r2SCAN+rVV10 run on Cl8InPuTl2 (space group P2/m) finished: CBM effective mass = 41.00 m₀
r2SCAN+U run on Cs2O7Pu2 (space group C2/m) finished: average Bader volume per Cs atom = 34.2 Å^3, average Bader volume per Pu atom = 14.5 Å^3, average Bader volume per O atom = 16.1 Å^3